Q: What does r²SCAN+rVV10 with HSE06 band edges give for cubic InP(110)/rhombohedral NdAlO3(10-14), coincidence cell 2 (remark: 4f levels left out)?
A: The valence-band edge of InP above that of NdAlO3 is 2.73 eV and the conduction-band edge of InP above that of NdAlO3 is -1.57 eV.

Q: What does r²SCAN give for the (10-10) hexagonal Zr10Ga3Sb3 surface [P-62m]?
A: The E_vac − EF is 4.21 eV.